Computed values

monoclinic CoFe2As2P4 (P2_1/c, monoclinic), gap: HSE06, wavelength: 248, thickness: 500 by r2SCAN with independent particles and HSE06's gap, where absorption reaches 1 per μm (remark: by direct transitions alone, 0.43 eV above the indirect gap) => photon energy at which absorption reaches 1 per μm 1.45 eV
half-Heusler RuZrTe by DFT-HSE06 => theoretical least direct gap 1.75 eV
cubic ThFeTe (F-43m, cubic), spin-paired calculation by DFT-r2SCAN => shear modulus 30.5 GPa, Young's modulus 84.2 GPa
orthorhombic ZnCdTeI2 (Imm2, orthorhombic) by DFT-r2SCAN => density 4.94 g/cm³, energy above competing phases 21 meV/atom, cohesive energy 2.11 eV/atom
rhombohedral Pa3AgO2N4 (R-3m, rhombohedral) by DFT-r2SCAN => formation energy -2.21 eV per atom
tetragonal ZnB2O4 (I-4, tetragonal) by r2SCAN, quasi-harmonic to first order => mean linear thermal expansion at 300 K by r2SCAN 4.0 10⁻⁶/K, mean linear thermal expansion from 300 to 1000 K by r2SCAN 6.1 10⁻⁶/K, mean Grüneisen parameter at 300 K by r2SCAN 0.86, thermal pressure coefficient at 300 K by r2SCAN 2.32 MPa/K
Au4Be3 (Im-3m) by DFT-r2SCAN => volume 14.0 Å³ per atom
orthorhombic CuNd2SbO7 (Imma, orthorhombic), temperature: 300 by r2SCAN+U (remark: without scattering by spins) => lattice thermal conductivity in its best direction at 300 K by the Boltzmann equation in r2SCAN+U 4.00 W/(m K), mean lattice thermal conductivity with one isotope of each element at 300 K by the Boltzmann equation in r2SCAN+U 3.88 W/(m K), lattice thermal conductivity along a at 300 K by the Boltzmann equation in r2SCAN+U 4.00 W/(m K), lattice thermal conductivity along b at 300 K by the Boltzmann equation in r2SCAN+U 3.79 W/(m K), lattice thermal conductivity along c at 300 K by the Boltzmann equation in r2SCAN+U 3.74 W/(m K)